Computed values

When FeCoNi2B4 (Pm) (-1.5% uniaxial strain along [100]) is calculated with r²SCAN, the unit-cell parameter a is 3.832 Å, the b-axis lattice constant is 2.996 Å, the c-axis length is 5.368 Å, the ρ_calc is 7.422 g/cm³, the average nearest-neighbor distance is 1.933 Å and the shortest Co–neighbor distance in the first coordination shell is 2.087 Å. When AgPdSn (F-43m) is calculated with M06-SX, the near-Fermi-level density of states (DOS, window half-width ≈ 0.2 eV) is 0.343 states/eV per atom and the average Fermi velocity is 13.07 10⁵ m/s. We ran r²SCAN on Nb2MoO6 (P-31c) and found that its theoretical band gap is 0.00 eV. We ran LAK on TaVO5 (Pmc2_1) (+4.5% biaxial strain in the (001) plane, other dimensions held) and found that its me* is 1.57 m₀. We ran Stillinger-Weber (force field) on ordered Zn0.2Cd0.8S0.8Se0.2 (P1) (-1% uniaxial strain along [010]) and found that its atomic volume is 24.2 Å^3/atom. We ran r²SCAN on LaSc4Ga5 (P4/mmm) and found that its ρ_calc is 5.499 g/cm³, its average nearest-neighbor distance is 2.937 Å, its unit-cell parameter a is 3.439 Å, its c-axis length is 17.04 Å and its average of the 12 shortest interatomic distances from the La site is 3.301 Å. We ran r²SCAN on TaSn2 (P6_222) and found that its bulk modulus B0 is 128 GPa. We ran r²SCAN on CsPH (C2/m) (on the lattice of CsAsH) and found that its bulk modulus B0 is 8 GPa. We ran HSE06+D3(BJ) on YBrClI (P-1) (-1% uniaxial strain along [010]) and found that its theoretical lowest direct bandgap is 3.496 eV and its harmonic mean of the directional hole effective masses is 0.738 m₀. When BeHgGe2P4 (Ama2) is calculated with GGA-PBEsol, the E_form is -0.08 eV per atom. We ran TPSS on LiCrTe2 (P-3m1) and found that its E_form is -0.57 eV per atom. When CaS2 (C2/c) is calculated with HSE (remark: doubtful), the me* is 0.34 m₀.